1. NiRhAl2 (No. 123): r2SCAN density of states at the Fermi energy 0.51 per eV per atom
2. HfAu4Zn5 (No. 123): r2SCAN density of states at the Fermi energy 0.35 per eV per atom